HSE06@PBE run on Sr2SBr2 in No. 72, constrained to the Sr2SI2 lattice finished: computed band gap = 3.6 eV
MS2 run on CdHgSe2 in No. 156, +1.5% strain applied along the [1-100] axis finished: computed band gap = 0.0 eV
RPBE+D3 run on AlBNAs in No. 187 finished: computed band gap = 0.6 eV
revPBE run on CrWN2 in No. 25, +2% strain applied along the [010] axis finished: computed band gap = 0.0 eV
HSEsol run on Gd3CeO4 in Amm2, at 5 GPa finished: computed band gap = 0.0 eV
SCAN run on 39R-SiC, -1.5% biaxial strain parallel to (11-20) finished: computed band gap = 2.0 eV [experimental value: unstrained SiC (4H, P63mc): band gap = 3.26 eV (indirect)]
GFN1-xTB (tight binding) run on Si11GeN16 in No. 1 finished: computed band gap = 4.2 eV
GW (G0W0@PBE) run on cubic GaP, -1% biaxial strain parallel to (001) finished: computed band gap = 2.1 eV [experimental value: unstrained GaP (F-43m): band gap = 2.27 eV]
PBE run on BaSrTi2O6 in Fm-3m finished: computed band gap = 1.8 eV [experimental value: Ba0.5Sr0.5TiO3 (alloy, Pm-3m): optical gap = 3.05 eV (film, spin-coated at 5500 rpm on Si(100), annealed 850 C, reflectance Tauc plot)]
HSEsol run on SnSSe, freestanding sheet finished: computed band gap = 0.8 eV
HSE03 run on Sc3InGaN5 in No. 160 finished: computed band gap = 2.0 eV
HSE06@PBE run on GaTe, sheet, -1.2% biaxial strain in its plane finished: computed band gap = 2.2 eV